Computed values

Calculations on Mo(Hf) in m-HfO2 (overall spin moment 2 μB when the defect charge is 0, 3 μB when it is -1) with DD-r²SCAN (remark: the host also self-traps holes; such values missed their lab check) yield a vertical emission energy if radiative (hole capture at charge -1) of 2.92 eV and a vertical photoionization energy (hole release from charge 0) of 5.75 eV.